Calculations on a C atom (in CF2; bonded to 2 F, and to Cl and Si of the surface) of reacted CF2 (turned into CClF2 (with Cl from the slab, on Si)) on Si(111), with one Cl on each top Si atom (coverage 0.87 per nm²) with HSE06 ΔSCF on r²SCAN+rVV10 geometries (remark: not checked against measurements; other products may be lower) yield a core-level C 1s binding-energy shift (relative to C bonded to 2 F in gaseous CF2) of -3.46 eV.
With HSE06 ΔSCF on r²SCAN+rVV10 geometries, we obtain for a C atom (bonded to 3 H and C; one of 2 alike) of intact adsorbed Mg(EtCp)2 on hydroxylated α-cristobalite SiO₂(101) (single silanols, 4.9 OH/nm²) (adsorption density 0.61 nm⁻²) (remark: not checked against measurements) a core-level C 1s binding-energy shift (relative to C bonded to 3 H and C in gaseous Mg(EtCp)2, a mean over 2 such atoms) of -0.83 eV.
Calculations on a C atom (bonded to H and 2 C; one of 2 alike) of intact adsorbed aniline on unterminated 4H-SiC(11-20) surface (adsorption density 0.93 nm⁻²) with r²SCAN ΔSCF on r²SCAN+rVV10 geometries (remark: not checked against measurements) yield a core-level C 1s binding-energy shift (relative to C bonded to H and 2 C in gaseous aniline, a mean over 2 such atoms) of -0.28 eV, an initial-state part of the C 1s shift (relative to C bonded to H and 2 C in gaseous aniline, a mean over 2 such atoms) of 1.38 eV and a final-state (screening) part of the C 1s shift (relative to C bonded to H and 2 C in gaseous aniline, a mean over 2 such atoms) of -1.66 eV.
Calculations on a C atom (in C2H6Al; bonded to 3 H and Al; C-Al 1.98 Å) of the adsorbed product of the step O-H* + AlMe3 → O-AlMe2* + CH4 on hydroxylated monoclinic HfO₂(-111) slab carrying 2.3 terminal OH groups, 2.3 bridging OH groups and 2.3 H₂O molecules per square nanometer of surface (adsorption density 0.76 nm⁻²) with HSE06 ΔSCF on r²SCAN+rVV10 geometries (remark: not checked against measurements; the product may have lower forms) yield a core-level C 1s binding-energy shift (relative to C bonded to 3 H and Al in gaseous AlMe3) of -1.24 eV.
With r²SCAN ΔSCF on r²SCAN+rVV10 geometries, we obtain for a C atom (bonded to 3 H and C) of intact adsorbed acetic acid on (0001)-oriented AlN with three-quarters of a monolayer of fluorine atoms, referenced to the topmost aluminum layer (adsorption density 1.00 nm⁻²) (remark: not checked against measurements; the slab has an unscreened polarization field; a bond of the surface opens) a core-level C 1s binding-energy shift (relative to C bonded to 3 H and C in gaseous AcOH) of 0.56 eV, an initial-state part of the C 1s shift (relative to C bonded to 3 H and C in gaseous AcOH) of 1.60 eV and a final-state (screening) part of the C 1s shift (relative to C bonded to 3 H and C in gaseous AcOH) of -1.04 eV.
With PBEsol ΔSCF on r²SCAN+rVV10 geometries, we obtain for a C atom (in C6H18N3Zr; bonded to 3 H and N; one of 6 alike) of the adsorbed product of the step O-H* + Zr(NMe2)4 → O-Zr(NMe2)3* + HNMe2 on hydroxyl-covered hexagonal La₂O₃(0001) bearing 10.0 OH groups per square nanometer (adsorption density 0.83 nm⁻²) (remark: not checked against measurements; one of several forms of this termination; the surface is metastable, as it has a lower form; the product may have lower forms; a little less sure, as it converged slowly) a core-level C 1s binding-energy shift (relative to C bonded to 3 H and N in gaseous Zr(NMe2)4, a mean over 8 such atoms) of -1.97 eV.
With RPBE ΔSCF on r²SCAN+rVV10 geometries, we obtain for a C atom (bonded to 3 H and S; one of 2 alike) of intact adsorbed Me2S2 on adsorbate-free Cu (111) facet (adsorption density 1.14 nm⁻²) (remark: not checked against measurements; at best metastable, as a reacted form is lower) a core-level C 1s binding-energy shift (relative to C bonded to 3 H and S in gaseous Me2S2, after adding the adsorbate-free surface's work function) of -0.93 eV.
Calculations on a C atom (in C11H10Co2O5; bonded to O and Co; one of 5 alike) of the adsorbed product of the step CCTBA → CO* + C11H10Co2O5* (CCTBA dissociates at its Co-C bond) on bare, unpassivated (0001) surface of the α polymorph of Al₂O₃ (adsorption density 0.73 nm⁻²) with HSE06 ΔSCF on r²SCAN+rVV10 geometries (remark: not checked against measurements; the product may have lower forms; less sure, as electrons probably drifted into a level that the hole pulls down) yield a core-level C 1s binding-energy shift (relative to C bonded to O and Co in gaseous CCTBA, a mean over 6 such atoms) of -1.09 eV.
Calculations on a C atom (bonded to 3 H and Al; C-Al 1.98 Å) of intact adsorbed AlMe2(OiPr) on hydroxylated monoclinic ZrO2(-111), with 4.5 bridging OH per nm² (coverage 0.75 per nm²) with HSE06 ΔSCF on r²SCAN+rVV10 geometries (remark: not checked against measurements; a bond of the surface opens) yield a core-level C 1s binding-energy shift (relative to C bonded to 3 H and Al in gaseous AlMe2(OiPr), 1.95 Å from its heavy neighbour) of -1.71 eV.
With PBEsol ΔSCF on r²SCAN+rVV10 geometries, we obtain for a C atom (in C2H6N; bonded to 3 H and N; one of 2 alike) of reacted W(NtBu)2(NMe2)2 (split into C10H24N3W (on Mo) and C2H6N (on Mo)) on adsorbate-free Mo (110) facet (adsorption density 0.65 nm⁻²) (remark: not checked against measurements; other products may be lower) a core-level C 1s binding-energy shift (relative to C bonded to 3 H and N in gaseous W(NtBu)2(NMe2)2, after adding the adsorbate-free surface's work function) of -0.70 eV.
With HSE06 ΔSCF on r²SCAN+rVV10 geometries, we obtain for a C atom (in a molecule with no bond to the surface; bonded to 2 O and C) of intact adsorbed tBuCOOH on β-Si₃N₄(0001) surface with 6.0 NH₂ and 6.0 NH groups per nm² (adsorption density 0.67 nm⁻²) (remark: not checked against measurements; less sure, as electrons probably drifted into a level that the hole pulls down) a core-level C 1s binding-energy shift (relative to C bonded to 2 O and C in gaseous tBuCOOH) of -2.12 eV.
Calculations on a C atom (in CH3; bonded to 3 H, and to Ge of the surface) of reacted GaMe3 (split into C2H6ClGa (with Cl from the slab, on Cl) and CH3 (on Ge)) on (2×1)-reconstructed Si₀.₅Ge₀.₅(100) with each dimer atom capped by a single Cl (adsorption density 0.82 nm⁻²) with HSE06 ΔSCF on r²SCAN+rVV10 geometries (remark: not checked against measurements; one random arrangement of the alloy; other products may be lower) yield a core-level C 1s binding-energy shift (relative to C bonded to 3 H and Ga in gaseous GaMe3) of -0.15 eV.